DFT results

At the r2SCAN level, Sr2HfIrO6 (Fm-3m) shows a D(E_F) with spin-orbit interaction of 0.23 per eV per atom.
According to r2SCAN, the Mössbauer signal from 197Au nuclei in intermetallic ScZr2Au (P4mm) has a quadrupole splitting ΔE_Q of Au of -1.68 mm/s, an electric field gradient (EFG) V_zz at gold nuclei of -15.8 ×10²¹ V/m² and an EFG asymmetry parameter η at the Au site of 0.00.
At the r2SCAN level, La2VPt3Si4 (P-4m2) shows an electric field gradient (EFG) V_zz at vanadium nuclei of 0.16 ×10²¹ V/m².
At the r2SCAN+U level, VWO4 (Cmcm) shows a magnitude of m_s(V) with SOC of 1.54 μB, a magnitude of m_s(W) with SOC of 0.47 μB and a total spin magnetic moment with spin-orbit coupling of 2.98 μB per formula unit.
At the r2SCAN level, intermetallic Zr6MnAu2 (P-62m) shows a mean spins by Hirshfeld partitioning (Mn) of 1.95 μB.
At the r2SCAN level, platinum diantimonide (Pnnm) shows an electric field gradient (EFG) V_zz at platinum nuclei of -3.57 ×10²¹ V/m² and an EFG asymmetry parameter η at the Pt site of 0.75.
According to r2SCAN, Ba5In2Al2IrO13Cl (P63/mmc) has an electric field gradient (EFG) V_zz at iridium nuclei of -43.2 ×10²¹ V/m², an EFG asymmetry parameter η at the Ir site of 0.04, a magnitude of the Ir quadrupole coupling constant of 853 MHz and a highest pure quadrupole resonance frequency of iridium of 427 MHz.
According to r2SCAN+rVV10 and r2SCAN, palladium dioxide (P-3m1) has a h⁺ polaron eff. mass of 3.6 mₑ.
According to r2SCAN with HSE06 band edges, Si_{V} in BaZn3V2O8(OH)2 (R-3m) (defect formation energy minimized over growth conditions) (remark: By its imaginary polar vibration the perfect crystal would distort at 0 K, and these numbers are for the undistorted form) has a defect formation energy E^f for a mid-gap Fermi level of 0.74 eV.
According to r2SCAN, Ba2Sr3In2 (C2/m) has a magnitude of the In quadrupole coupling constant of 153 MHz and a highest pure quadrupole resonance frequency of indium of 23.6 MHz.
At the r2SCAN with HSE06 band edges level, Nb_{Zr} in CaZrGeO5 (P-1) (Wyck. 1a, frac. coords. 0 0 0) shows a ZPL (h⁺ capture at q = 0) of 4.20 eV, a structural relaxation energy after a defect of charge 0 captures a hole of 1.07 eV, an average phonon energy for hole capture in charge state 0 of 79 meV, a S (Huang–Rhys, lower bound) for h⁺ capture at q = 0 of 13.5, a crossing-point barrier for nonradiative multiphonon hole capture by the center in charge state 0 of 2.30 eV and a PL peak position for radiative hole capture by the 0 charge state of 3.13 eV.
At the r2SCAN+rVV10 level, the Mössbauer signal from 197Au nuclei in NaAuSnTe2 (sodium gold tin telluride) (P2/c) shows a quadrupole splitting ΔE_Q of Au of 3.59 mm/s, an electric field gradient (EFG) V_zz at gold nuclei of 30.7 ×10²¹ V/m² and an EFG asymmetry parameter η at the Au site of 0.80.